HSE06 on r2SCAN geometries predicts that an In atom (bonded to 5 O; 3.95 Å from the defect) at interstitial H (charge -1; as a hydroxyl; nearest metals Ga at 2.4 Å, Zn at 2.8 Å, In at 2.9 Å, Ga at 3.0 Å and Ga at 3.2 Å) in low-density amorphous InGaZnO₄ (5.24 g/cm³) (remark: such values missed their lab check, which had only other elements; a learned potential made the glass; it may ionize in a larger cell; metals trap two of the electrons, and in HSE06 such forms are almost never as stable as charge +1; includes a lasting rearrangement of the glass) has a ¹¹⁵In NQCC (C_Q) of -242 MHz. LAK on r2SCAN geometries gives an In atom (bonded to 6 O at 2.09 to 2.41 Å) in indium zinc oxide (amorphous, 5 In per 1 Zn) (defect-free, quenched sample 1) (remark: such values missed their lab check, which had only other elements; a learned potential made the glass; the sign means little, as η is near 1) a ¹¹⁵In NQCC (C_Q) of -183 MHz.